{"compound": "SnGe", "space_group": "Pmma", "system": "+0.75% shear strain between [100] and [010]", "method": "GFN1-xTB (tight binding)", "E(ε) − E(0) [meV atom⁻¹]": 0.104, "σ_shear [GPa]": 0.145}
{"compound": "Sr2ZrTiO6", "space_group": "Fm-3m", "system": "+2% biaxial strain in the (111) plane, other dimensions held", "method": "PET-OMat-S+D3(BJ) (machine-learned potential)", "E(ε) − E(0) [meV atom⁻¹]": 12.22, "average in-plane stress (tensile positive) [GPa]": 7.130}
{"compound": "K4PbI6", "space_group": "Pbam", "system": "+3% uniaxial strain along [001]", "method": "DFT-PBEsol", "E(ε) − E(0) [meV atom⁻¹]": 2.134, "axial stress under uniaxial loading (tensile positive) [GPa]": 0.568}
{"compound": "MgZnO2", "space_group": "R-3m", "system": "+1.2% biaxial strain in the (0001) plane", "method": "rigid-ion Morse (force field)", "E(ε) − E(0) [meV atom⁻¹]": 2.991, "average in-plane stress (tensile positive) [GPa]": 4.213}
{"compound": "CdHgSe2", "space_group": "P-4m2", "system": "-4.5% biaxial strain in the (001) plane, other dimensions held", "method": "DFT-PBE", "remark": "doubtful", "E(ε) − E(0) [meV atom⁻¹]": 41.07}
{"compound": "HfTi3O8", "space_group": "Cm", "system": "+6.75% shear strain between [100] and [010]", "method": "GFN1-xTB (tight binding)", "E(ε) − E(0) [meV atom⁻¹]": 5.635, "σ_shear [GPa]": 2.423}
{"compound": "Re4As6S3", "space_group": "R3m", "system": "+2% uniaxial strain along [11-20]", "method": "MACE-MPA-0 (machine-learned potential)", "E(ε) − E(0) [meV atom⁻¹]": 2.908, "axial stress under uniaxial loading (tensile positive) [GPa]": 2.368}
{"compound": "ZrTi3Si3Ge", "space_group": "Pm", "system": "+1.6% biaxial strain in the (001) plane, other dimensions held", "method": "PET-OMat-S (machine-learned potential)", "E(ε) − E(0) [meV atom⁻¹]": 8.124, "average in-plane stress (tensile positive) [GPa]": 4.901}
{"compound": "CoCu", "space_group": "P-6m2", "system": "+2% uniaxial strain along [11-20]", "method": "MEAM (force field)", "E(ε) − E(0) [meV atom⁻¹]": 2.566, "axial stress under uniaxial loading (tensile positive) [GPa]": 3.452}
{"compound": "Al5P4As", "space_group": "I-4", "system": "-3% biaxial strain in the (001) plane", "method": "PET-OMAD-S (machine-learned potential)", "E(ε) − E(0) [meV atom⁻¹]": 13.91, "average in-plane stress (tensile positive) [GPa]": -3.702}
{"compound": "anhydrite (anhydrous calcium sulfate)", "space_group": "Cmcm", "system": "+1% biaxial strain in the (100) plane, other dimensions held", "method": "PET-OMAD-S (machine-learned potential)", "E(ε) − E(0) [meV atom⁻¹]": 1.321, "average in-plane stress (tensile positive) [GPa]": 1.629}
{"compound": "VCoSi", "space_group": "Amm2", "system": "+3% biaxial strain in the (001) plane", "method": "DFT-PBEsol", "remark": "doubtful", "E(ε) − E(0) [meV atom⁻¹]": 27.50}
{"compound": "fcc elemental tin", "system": "-1.2% uniaxial strain along [111]", "method": "GFN1-xTB (tight binding)", "E(ε) − E(0) [meV atom⁻¹]": 2.607, "axial stress under uniaxial loading (tensile positive) [GPa]": -3.341}
{"compound": "bismuth orthophosphate (BiPO4)", "space_group": "Cmcm", "system": "+2.25% biaxial strain in the (010) plane, other dimensions held", "method": "PET-OMat-S (machine-learned potential)", "E(ε) − E(0) [meV atom⁻¹]": 8.092, "average in-plane stress (tensile positive) [GPa]": 3.879}
{"compound": "Pb3SnTe4", "space_group": "P4/mmm", "system": "+2.4% biaxial strain in the (001) plane, other dimensions held", "method": "PET-OMAD-S (machine-learned potential)", "E(ε) − E(0) [meV atom⁻¹]": 12.73, "average in-plane stress (tensile positive) [GPa]": 2.413}
{"compound": "Sb2Se2Te", "space_group": "R-3m", "system": "+3% biaxial strain in the (0001) plane, other dimensions held", "method": "DFT (LDA)", "E(ε) − E(0) [meV atom⁻¹]": 16.91, "average in-plane stress (tensile positive) [GPa]": 3.217}
{"compound": "matlockite-type BaFCl", "system": "+2.4% biaxial strain in the (001) plane", "method": "PET-OMat-S (machine-learned potential)", "E(ε) − E(0) [meV atom⁻¹]": 4.405, "average in-plane stress (tensile positive) [GPa]": 1.147}
{"compound": "Co2NiSi6", "space_group": "I4/mmm", "system": "+2% uniaxial strain along [100]", "method": "GFN1-xTB (tight binding)", "E(ε) − E(0) [meV atom⁻¹]": 1.954, "axial stress under uniaxial loading (tensile positive) [GPa]": 2.307}
{"compound": "LuScSi2O7", "space_group": "C2", "system": "+5.4% shear strain between [010] and [001]", "method": "DFT-r2SCAN", "E(ε) − E(0) [meV atom⁻¹]": 8.597, "σ_shear [GPa]": 4.255}
{"compound": "Ni3Cu3Sn2", "space_group": "Pmm2", "system": "+3% shear strain between [010] and [001]", "method": "PET-OMAD-S (machine-learned potential)", "E(ε) − E(0) [meV atom⁻¹]": 1.422, "σ_shear [GPa]": 1.305}
{"compound": "TiAl", "space_group": "P4/nmm", "system": "+3% uniaxial strain along [110], other dimensions held", "method": "PET-MAD-S 1.6 (machine-learned potential)", "remark": "doubtful: it relaxed to a cell whose proportions differ from the given one's by over 8%", "E(ε) − E(0) [meV atom⁻¹]": 6.355, "axial stress under uniaxial loading (tensile positive) [GPa]": 3.935}
{"compound": "MgZnGe2O6", "space_group": "R3", "system": "-2.4% uniaxial strain along [11-20], other dimensions held", "method": "PBE+D3(BJ)", "E(ε) − E(0) [meV atom⁻¹]": 6.349, "axial stress under uniaxial loading (tensile positive) [GPa]": -8.392}
{"compound": "Ca3Al2N4", "space_group": "C2/c", "system": "+2% uniaxial strain along [001], other dimensions held", "method": "DFT-PBE", "E(ε) − E(0) [meV atom⁻¹]": 2.689, "axial stress under uniaxial loading (tensile positive) [GPa]": 3.291}
{"compound": "Ca3CTe", "space_group": "Pm-3m", "system": "-0.75% uniaxial strain along [001]", "method": "TPSS", "E(ε) − E(0) [meV atom⁻¹]": 0.440, "axial stress under uniaxial loading (tensile positive) [GPa]": -0.680}
{"compound": "Sn3C2Ge", "space_group": "I-4m2", "system": "+1.5% uniaxial strain along [110], other dimensions held", "method": "RPBE", "E(ε) − E(0) [meV atom⁻¹]": 1.810, "axial stress under uniaxial loading (tensile positive) [GPa]": 1.792}
{"compound": "SnPbSeTe", "space_group": "P21/m", "system": "+1.2% biaxial strain in the (100) plane", "method": "PET-OMAD-S (machine-learned potential)", "E(ε) − E(0) [meV atom⁻¹]": 1.981, "average in-plane stress (tensile positive) [GPa]": 0.893}
{"compound": "BaSrTi2O6", "space_group": "R3m", "system": "+0.75% biaxial strain in the (0001) plane", "method": "PET-OMAD-S (machine-learned potential)", "E(ε) − E(0) [meV atom⁻¹]": 1.360, "average in-plane stress (tensile positive) [GPa]": 2.364}
{"compound": "W3Re", "space_group": "Immm", "system": "+0.8% uniaxial strain along [010]", "method": "EAM (force field)", "E(ε) − E(0) [meV atom⁻¹]": 1.193, "axial stress under uniaxial loading (tensile positive) [GPa]": 3.185}
{"compound": "Bi2RuFeO6", "space_group": "R3", "system": "+2% biaxial strain in the (0001) plane", "method": "DFT-PBE", "remark": "doubtful", "E(ε) − E(0) [meV atom⁻¹]": 6.639, "average in-plane stress (tensile positive) [GPa]": 4.236}
{"compound": "Mo2GaC MAX phase", "space_group": "P63/mmc", "system": "-1.2% biaxial strain in the (0001) plane", "method": "DFT-PBEsol", "remark": "doubtful", "E(ε) − E(0) [meV atom⁻¹]": 2.495}
{"compound": "GaAl5P6", "space_group": "Cm", "system": "+3% biaxial strain in the (100) plane, other dimensions held", "method": "GFN1-xTB (tight binding)", "E(ε) − E(0) [meV atom⁻¹]": 17.41, "average in-plane stress (tensile positive) [GPa]": 4.043}
{"compound": "KBaTi2O6", "space_group": "P4/mmm", "system": "+2.4% biaxial strain in the (001) plane", "method": "SevenNet-0 (machine-learned potential)", "E(ε) − E(0) [meV atom⁻¹]": 11.36, "average in-plane stress (tensile positive) [GPa]": 5.870}